compound  symmetry  system  theory  remark  result
B2AsP  P-4m2  antisite As on the B sublattice  r²SCAN with HSE06 band edges  -  full width at half maximum of the emission band at room temperature for electron capture at charge +2 0.26 eV
c-In2O3  -  defect pair of a Mo-for-In substitution and a C-for-O substitution  r2SCAN  a level of C_O–Mo_In may be missing; at or just beyond a band edge in HSE06  transition level ε(+/0) measured from the VBM 2.27 eV
AgCuCdGeSe4  I-4  Sb-for-Ge substitution, at the allowed chemical potentials that minimize its formation energy  r²SCAN+rVV10 with HSE06 band edges  -  energy of defect formation with the Fermi level at the gap centre 0.88 eV
Ba2PdO2F2  I4/mmm  (101) surface, F termination above Ba  r2SCAN  -  E_vac − EF 3.28 eV
Si  -  defect pair of an interstitial Cu atom and a substitutional Ga dopant  HSE06  shallow levels aren't counted  charge state stable across the entire band gap 0 e
DyNiSb2  P4/nmm  (001) surface, a half layer of Sb termination above Dy  r2SCAN  -  isotropic surface stress f (tensile positive) 1.1 N/m
quartz-type BAsO4  P3_121  (10-10) surface, O termination above a half layer of O, B (out of BAs), As (out of BAs), a half layer of O, O and O, from the bulk band edges  r2SCAN  -  conduction band minimum below the vacuum level 4.58 eV
K2AgSbS4  Pnn2  Sm-for-Ag substitution, Wyck. 2a, frac. coords. 0 0 0.51  r²SCAN+rVV10 with HSE06 band edges  further charges may be stable  full width at half maximum of the emission band at room temperature for electron capture at charge +1 0.46 eV
GaAs  -  defect pair of a Si-for-As substitution and an In-for-Ga substitution  HSE06  shallow levels aren't counted  lowest stable charge state -1 e
CuGa2AsTe2  I-4m2  C-for-As substitution, at the allowed chemical potentials that minimize its formation energy  r²SCAN+rVV10 with HSE06 band edges  -  defect formation energy of the 0 charge state for EF at the valence band edge 2.30 eV; defect formation energy of the -1 charge state for EF at the valence band edge 2.33 eV
florenskyite (TiFeP)  -  (100) surface, a half layer of Ti termination above Ti and, on the other side, a half layer of Ti termination above Fe  r2SCAN  -  mean surface energy γ 2.49 J m⁻²; average of the principal surface stresses (mean of both faces, tension positive) 0.0 N/m
BaZr4(PO4)6  R-3  antisite Ba on the Zr sublattice, Wyckoff position 6c at (0, 0, 0.15)  r²SCAN with HSE06 band edges  further charges may be stable  transition level ε(-/2-) measured from the VBM 2.34 eV; transition level ε(-/2-) measured down from the CBM 4.09 eV
Ga2TaSbO8  Cmmm  (010) surface, 2 O termination above Ga2TaSbO4, from the bulk band edges  r2SCAN  -  IP 7.67 eV
Li4GeO4  Cmcm  O self-interstitial  r²SCAN with HSE06 band edges  further charges may be stable  transition level ε(+/0) measured from the VBM 1.13 eV; transition level ε(+/0) measured down from the CBM 5.06 eV; transition level ε(0/2-) measured from the VBM 3.72 eV; transition level ε(0/2-) measured down from the CBM 2.47 eV
kyanite-type Al2GeO5  P-1  Ge on Al's site, site 2i at 0.04 0.32 0.3, in the growth that favours it most  r²SCAN with HSE06 band edges  -  defect formation energy of the +1 charge state for EF at the valence band edge -2.85 eV; defect formation energy of the -1 charge state for EF at the valence band edge 7.40 eV
BaGdAuSe3  Cmcm  (011) surface, Au termination above Se, from the bulk band edges  r²SCAN+rVV10  -  IP 5.38 eV